Calculations on V2WFe (space group Pmma) with DFT (r2SCAN) yield an ω_p of 4.75 eV, a Fermi-surface rms average of v_F of 4.13 ×10⁵ m/s, an electrical resistivity times electron MFP of 10.2 ×10⁻¹⁶ Ω m², a ħω_p,min of 4.41 eV, a largest principal plasma frequency of 4.93 eV and a ρ × λ (best axis) of 9.31 ×10⁻¹⁶ Ω m².
With DFT (r2SCAN), we obtain for Zr2PtIn (space group P4/mmm, tetragonal) an ω_p of 4.34 eV, a Fermi-surface rms average of v_F of 4.68 ×10⁵ m/s, an electrical resistivity times electron MFP of 13.2 ×10⁻¹⁶ Ω m², a ħω_p,min of 4.17 eV, a largest principal plasma frequency of 4.42 eV and a ρ × λ (best axis) of 12.4 ×10⁻¹⁶ Ω m².
With DFT (r2SCAN), we obtain for Mg8IrBi2 (space group C2/m, monoclinic) an ω_p of 4.09 eV, a Fermi-surface rms average of v_F of 7.26 ×10⁵ m/s, an electrical resistivity times electron MFP of 22.7 ×10⁻¹⁶ Ω m², a ħω_p,min of 3.15 eV, a largest principal plasma frequency of 4.54 eV and a ρ × λ (best axis) of 19.2 ×10⁻¹⁶ Ω m².
With DFT (r2SCAN), we obtain for Sc3MnRh4 (space group R-3m) an ω_p of 4.24 eV, a Fermi-surface rms average of v_F of 6.78 ×10⁵ m/s, an electrical resistivity times electron MFP of 19.7 ×10⁻¹⁶ Ω m², a ħω_p,min of 4.17 eV, a largest principal plasma frequency of 4.27 eV and a ρ × λ (best axis) of 19.4 ×10⁻¹⁶ Ω m².
Calculations on MnAu2Zn3 (space group Cmmm, orthorhombic) with DFT (r2SCAN) yield an ω_p of 4.33 eV, a Fermi-surface rms average of v_F of 6.19 ×10⁵ m/s, an electrical resistivity times electron MFP of 17.4 ×10⁻¹⁶ Ω m², a ħω_p,min of 3.93 eV, a largest principal plasma frequency of 4.92 eV and a ρ × λ (best axis) of 14.8 ×10⁻¹⁶ Ω m².
Calculations on Sc6Pt2Ga (space group Immm, orthorhombic) with DFT (r2SCAN) yield an ω_p of 1.58 eV, a Fermi-surface rms average of v_F of 1.57 ×10⁵ m/s, an electrical resistivity times electron MFP of 34.5 ×10⁻¹⁶ Ω m², a ħω_p,min of 1.36 eV, a largest principal plasma frequency of 1.78 eV and a ρ × λ (best axis) of 27.5 ×10⁻¹⁶ Ω m².
Calculations on Nb4AgAu5 (space group P4/mmm, tetragonal) with DFT (r2SCAN) yield an ω_p of 5.66 eV, a Fermi-surface rms average of v_F of 5.85 ×10⁵ m/s, an electrical resistivity times electron MFP of 9.47 ×10⁻¹⁶ Ω m², a ħω_p,min of 2.79 eV, a largest principal plasma frequency of 6.65 eV and a ρ × λ (best axis) of 6.98 ×10⁻¹⁶ Ω m².
With r2SCAN+rVV10, we obtain for CrSn3Se6 (space group R3) an ω_p of 0.82 eV, a Fermi-surface rms average of v_F of 1.42 ×10⁵ m/s, an electrical resistivity times electron MFP of 116 ×10⁻¹⁶ Ω m², a ħω_p,min of 0.79 eV, a largest principal plasma frequency of 0.88 eV and a ρ × λ (best axis) of 112 ×10⁻¹⁶ Ω m².
Calculations on La3Cu4As4O2 (space group I4/mmm, tetragonal) with DFT (r2SCAN) yield an ω_p of 2.55 eV, a Fermi-surface rms average of v_F of 4.68 ×10⁵ m/s, an electrical resistivity times electron MFP of 38.2 ×10⁻¹⁶ Ω m², a ħω_p,min of 0.57 eV, a largest principal plasma frequency of 3.10 eV and a ρ × λ (best axis) of 26.2 ×10⁻¹⁶ Ω m².
Calculations on UBN (space group Cmcm) with DFT (r2SCAN) yield an ω_p of 1.32 eV, a Fermi-surface rms average of v_F of 1.64 ×10⁵ m/s, an electrical resistivity times electron MFP of 51.8 ×10⁻¹⁶ Ω m², a ħω_p,min of 0.69 eV, a largest principal plasma frequency of 1.60 eV and a ρ × λ (best axis) of 39.5 ×10⁻¹⁶ Ω m².
Calculations on Nb2WCr (space group P4/mmm, tetragonal) with DFT (r2SCAN) yield an ω_p of 6.31 eV, a Fermi-surface rms average of v_F of 5.76 ×10⁵ m/s, an electrical resistivity times electron MFP of 7.53 ×10⁻¹⁶ Ω m², a ħω_p,min of 6.17 eV, a largest principal plasma frequency of 6.57 eV and a ρ × λ (best axis) of 6.67 ×10⁻¹⁶ Ω m².
Calculations on Ba2ZnSi2 (space group C2/m, monoclinic) with DFT (r2SCAN) yield an ω_p of 1.69 eV, a Fermi-surface rms average of v_F of 2.36 ×10⁵ m/s, an electrical resistivity times electron MFP of 46.4 ×10⁻¹⁶ Ω m², a ħω_p,min of 1.21 eV, a largest principal plasma frequency of 2.08 eV and a ρ × λ (best axis) of 34.6 ×10⁻¹⁶ Ω m².
With DFT (r2SCAN), we obtain for Pd7Cu4Ga (space group P-3m1, trigonal) an ω_p of 4.63 eV, a Fermi-surface rms average of v_F of 5.71 ×10⁵ m/s, an electrical resistivity times electron MFP of 14.0 ×10⁻¹⁶ Ω m², a ħω_p,min of 4.33 eV, a largest principal plasma frequency of 5.18 eV and a ρ × λ (best axis) of 12.7 ×10⁻¹⁶ Ω m².
Calculations on LaY2Sb3 (space group P-3m1, trigonal) with r2SCAN+rVV10 yield an ω_p of 1.83 eV, a Fermi-surface rms average of v_F of 6.11 ×10⁵ m/s, an electrical resistivity times electron MFP of 91.3 ×10⁻¹⁶ Ω m², a ħω_p,min of 1.82 eV, a largest principal plasma frequency of 1.84 eV and a ρ × λ (best axis) of 90.9 ×10⁻¹⁶ Ω m².
With DFT (r2SCAN), we obtain for Sc3AgGa3 (space group C2/m, monoclinic) an ω_p of 2.59 eV, a Fermi-surface rms average of v_F of 2.70 ×10⁵ m/s, an electrical resistivity times electron MFP of 22.4 ×10⁻¹⁶ Ω m², a ħω_p,min of 2.09 eV, a largest principal plasma frequency of 2.95 eV and a ρ × λ (best axis) of 19.0 ×10⁻¹⁶ Ω m².
Calculations on Sr3Pt7Zn2 (space group R-3m, rhombohedral) with DFT (r2SCAN) yield an ω_p of 3.17 eV, a Fermi-surface rms average of v_F of 4.04 ×10⁵ m/s, an electrical resistivity times electron MFP of 21.0 ×10⁻¹⁶ Ω m², a ħω_p,min of 2.45 eV, a largest principal plasma frequency of 3.48 eV and a ρ × λ (best axis) of 17.9 ×10⁻¹⁶ Ω m².
With DFT (r2SCAN), we obtain for Sr2PtGe2 (space group C2/m) an ω_p of 2.59 eV, a Fermi-surface rms average of v_F of 4.24 ×10⁵ m/s, an electrical resistivity times electron MFP of 33.4 ×10⁻¹⁶ Ω m², a ħω_p,min of 1.03 eV, a largest principal plasma frequency of 3.79 eV and a ρ × λ (best axis) of 16.7 ×10⁻¹⁶ Ω m².
Calculations on CuGaO2 (space group I-42d, tetragonal) with DFT (r2SCAN) yield an ω_p of 0.61 eV, a Fermi-surface rms average of v_F of 1.01 ×10⁵ m/s, an electrical resistivity times electron MFP of 177 ×10⁻¹⁶ Ω m², a ħω_p,min of 0.53 eV, a largest principal plasma frequency of 0.65 eV and a ρ × λ (best axis) of 164 ×10⁻¹⁶ Ω m².
Calculations on Nb2Be17 (space group R-3m, rhombohedral) with DFT (r2SCAN) yield an ω_p of 4.44 eV, a Fermi-surface rms average of v_F of 5.87 ×10⁵ m/s, an electrical resistivity times electron MFP of 15.3 ×10⁻¹⁶ Ω m², a ħω_p,min of 4.33 eV, a largest principal plasma frequency of 4.64 eV and a ρ × λ (best axis) of 14.2 ×10⁻¹⁶ Ω m².
With DFT (r2SCAN), we obtain for BaPd2In3 (space group Cmcm, orthorhombic) an ω_p of 3.47 eV, a Fermi-surface rms average of v_F of 4.61 ×10⁵ m/s, an electrical resistivity times electron MFP of 20.5 ×10⁻¹⁶ Ω m², a ħω_p,min of 3.36 eV, a largest principal plasma frequency of 3.65 eV and a ρ × λ (best axis) of 18.7 ×10⁻¹⁶ Ω m².
With DFT (r2SCAN), we obtain for Y5Pd2Te (space group I4/mcm, tetragonal) an ω_p of 2.05 eV, a Fermi-surface rms average of v_F of 2.34 ×10⁵ m/s, an electrical resistivity times electron MFP of 29.4 ×10⁻¹⁶ Ω m², a ħω_p,min of 1.98 eV, a largest principal plasma frequency of 2.08 eV and a ρ × λ (best axis) of 27.9 ×10⁻¹⁶ Ω m².
Calculations on Ti2IrZn2 (space group Cmmm) with DFT (r2SCAN) yield an ω_p of 3.94 eV, a Fermi-surface rms average of v_F of 3.98 ×10⁵ m/s, an electrical resistivity times electron MFP of 13.6 ×10⁻¹⁶ Ω m², a ħω_p,min of 2.90 eV, a largest principal plasma frequency of 4.43 eV and a ρ × λ (best axis) of 10.5 ×10⁻¹⁶ Ω m².
With r2SCAN+rVV10, we obtain for LaGaSb2 (space group P6/mmm, hexagonal) an ω_p of 3.29 eV, a Fermi-surface rms average of v_F of 6.82 ×10⁵ m/s, an electrical resistivity times electron MFP of 33.8 ×10⁻¹⁶ Ω m², a ħω_p,min of 2.26 eV, a largest principal plasma frequency of 4.72 eV and a ρ × λ (best axis) of 18.0 ×10⁻¹⁶ Ω m².
Calculations on Y3ScSn2 (space group Ibam, orthorhombic) with DFT (r2SCAN) yield an ω_p of 1.80 eV, a Fermi-surface rms average of v_F of 2.36 ×10⁵ m/s, an electrical resistivity times electron MFP of 38.7 ×10⁻¹⁶ Ω m², a ħω_p,min of 1.70 eV, a largest principal plasma frequency of 1.92 eV and a ρ × λ (best axis) of 34.3 ×10⁻¹⁶ Ω m².
Calculations on Y6CO2N2 (space group C2/m, monoclinic) with DFT (r2SCAN) yield an ω_p of 3.28 eV, a Fermi-surface rms average of v_F of 5.21 ×10⁵ m/s, an electrical resistivity times electron MFP of 24.4 ×10⁻¹⁶ Ω m², a ħω_p,min of 2.77 eV, a largest principal plasma frequency of 3.60 eV and a ρ × λ (best axis) of 19.7 ×10⁻¹⁶ Ω m².
With DFT (r2SCAN), we obtain for LaCoIn4 (space group Pmma) an ω_p of 1.73 eV, a Fermi-surface rms average of v_F of 3.01 ×10⁵ m/s, an electrical resistivity times electron MFP of 59.3 ×10⁻¹⁶ Ω m², a ħω_p,min of 1.60 eV, a largest principal plasma frequency of 1.91 eV and a ρ × λ (best axis) of 51.2 ×10⁻¹⁶ Ω m².
With DFT (r2SCAN), we obtain for Ba2SrZn (space group P4/mmm, tetragonal) an ω_p of 2.85 eV, a Fermi-surface rms average of v_F of 4.13 ×10⁵ m/s, an electrical resistivity times electron MFP of 26.7 ×10⁻¹⁶ Ω m², a ħω_p,min of 2.67 eV, a largest principal plasma frequency of 2.93 eV and a ρ × λ (best axis) of 24.7 ×10⁻¹⁶ Ω m².
With DFT (r2SCAN), we obtain for Ni3Sn4 (space group R-3m, rhombohedral) an ω_p of 6.21 eV, a Fermi-surface rms average of v_F of 8.83 ×10⁵ m/s, an electrical resistivity times electron MFP of 11.4 ×10⁻¹⁶ Ω m², a ħω_p,min of 4.49 eV, a largest principal plasma frequency of 6.91 eV and a ρ × λ (best axis) of 9.32 ×10⁻¹⁶ Ω m².
With DFT (r2SCAN), we obtain for ScHf4N4 (space group I4/m, tetragonal) an ω_p of 4.13 eV, a Fermi-surface rms average of v_F of 5.13 ×10⁵ m/s, an electrical resistivity times electron MFP of 16.1 ×10⁻¹⁶ Ω m², a ħω_p,min of 3.79 eV, a largest principal plasma frequency of 4.73 eV and a ρ × λ (best axis) of 13.7 ×10⁻¹⁶ Ω m².
With r2SCAN+rVV10, we obtain for Y2MnFeCl2 (space group P3m1, trigonal) an ω_p of 1.82 eV, a Fermi-surface rms average of v_F of 3.48 ×10⁵ m/s, an electrical resistivity times electron MFP of 51.9 ×10⁻¹⁶ Ω m², a ħω_p,min of 0.03 eV, a largest principal plasma frequency of 2.23 eV and a ρ × λ (best axis) of 34.6 ×10⁻¹⁶ Ω m².
With DFT (r2SCAN), we obtain for Ba2Au3Sn (space group Imm2, orthorhombic) an ω_p of 2.79 eV, a Fermi-surface rms average of v_F of 4.35 ×10⁵ m/s, an electrical resistivity times electron MFP of 29.9 ×10⁻¹⁶ Ω m², a ħω_p,min of 2.28 eV, a largest principal plasma frequency of 3.47 eV and a ρ × λ (best axis) of 19.2 ×10⁻¹⁶ Ω m².
With DFT (r2SCAN), we obtain for Ti4Nb4Al (space group Fmmm) an ω_p of 2.32 eV, a Fermi-surface rms average of v_F of 1.93 ×10⁵ m/s, an electrical resistivity times electron MFP of 19.3 ×10⁻¹⁶ Ω m², a ħω_p,min of 1.74 eV, a largest principal plasma frequency of 2.74 eV and a ρ × λ (best axis) of 15.2 ×10⁻¹⁶ Ω m².